{"compound": "B-on-Si defect in atomic layer 3 (site 2, next to 4 Si atoms) of the Si/amorphous Ti0.50Si0.50 junction, sample 26", "method": "HSE06 (VASP, unrelaxed, k points: 2)", "segregation energy E_seg from the bulk [eV]": -1.23, "electron Schottky barrier shift ΔφBn [eV]": 0.384}
{"compound": "Sn-on-Si defect in atomic layer 3 (site 1, next to 4 Si atoms) of the Si/amorphous Ti0.50Si0.50 junction, sample 17", "method": "r²SCAN (VASP, unrelaxed, k points: 4, spin orbit: False)", "segregation energy E_seg from the bulk [eV]": 0.24, "electron Schottky barrier shift ΔφBn [eV]": -0.01}
{"compound": "B for Si in plane 3 (site 2, with 2 Ge and 2 Si as neighbours) at a contact of amorphous Ti0.62(Si,Ge)0.38 on Si0.5Ge0.5, sample 1", "method": "r²SCAN (VASP, unrelaxed, k points: 4)", "segregation energy E_seg from the bulk [eV]": -0.2, "electron Schottky barrier shift ΔφBn [eV]": 0.380}
{"compound": "S for Si in plane 1 (site 3, with 2 Ti, 2 Ge and 1 Si as neighbours) at a contact of amorphous Ti0.50(Si,Ge)0.50 on Si0.5Ge0.5, wide sample 3", "method": "HSE06 with spin–orbit coupling", "segregation energy E_seg from the bulk [eV]": -2.94, "electron Schottky barrier shift ΔφBn [eV]": 0.009}
{"compound": "P_Si at the a-Ti0.50(Si,Ge)0.50/Si0.5Ge0.5 contact (sample 3, plane 1, site 1, neighbors: 1 Ti, 1 Ge, 2 Si)", "method": "HSE06 with spin–orbit coupling", "segregation energy E_seg from the bulk [eV]": -1.47, "electron Schottky barrier shift ΔφBn [eV]": -0.075}
{"compound": "arsenic substituted for silicon at site 2 (next to 2 Ge and 2 Si) in atomic plane 3 of wide sample 10 of an amorphous Ti0.50(Si,Ge)0.50 contact on Si0.5Ge0.5", "method": "r²SCAN (our DFT code, on VASP's structure)", "segregation energy E_seg from the bulk [eV]": -0.65, "electron Schottky barrier shift ΔφBn [eV]": -0.310}
{"compound": "Sn substituting for Ge in plane 2 at the interface of amorphous Ti0.33(Si,Ge)0.67 on Si0.5Ge0.5 (site 4, with 1 Ti, 3 Ge and 1 Si neighbors, sample 4)", "method": "HSE06 with spin–orbit coupling", "segregation energy E_seg from the bulk [eV]": 0.03, "electron Schottky barrier shift ΔφBn [eV]": 0.000}
{"compound": "Sb for Si in plane 1 (site 2, with 2 Ge and 2 Si as neighbours) at a contact of amorphous Ti0.50(Si,Ge)0.50 on Si0.5Ge0.5, sample 11", "method": "HSE06 with spin–orbit coupling", "segregation energy E_seg from the bulk [eV]": -1.12, "electron Schottky barrier shift ΔφBn [eV]": -0.547}
{"compound": "Se-doped a-Ti0.50Si0.50/Si contact sample 13 (dopant on Si site 2, layer 1, coordination: 2 Ti + 3 Si)", "method": "HSE06 (VASP, unrelaxed)", "segregation energy E_seg from the bulk [eV]": -1.63, "electron Schottky barrier shift ΔφBn [eV]": -0.301}
{"compound": "Sb-on-Si defect in atomic layer 2 (site 1, next to 4 Si atoms) of the Si/amorphous Ti0.50Si0.50 junction, sample 1", "method": "r²SCAN (VASP, relaxed, cells: 2, spin orbit: False)", "segregation energy E_seg from the bulk [eV]": -0.64, "electron Schottky barrier shift ΔφBn [eV]": -0.086, "added volume ΔV from the dopant [Å3]": 10.3}
{"compound": "Si0.5Ge0.5 contacted by amorphous Ti0.50(Si,Ge)0.50 with aluminum substituted for germanium at site 17 of the film (adjacent to 5 Ti, 1 Ge and 3 Si, wide sample 3)", "method": "r²SCAN (our DFT code, on VASP's structure, k points: 3)", "segregation energy E_seg from the bulk [eV]": -0.49, "electron Schottky barrier shift ΔφBn [eV]": 0.003}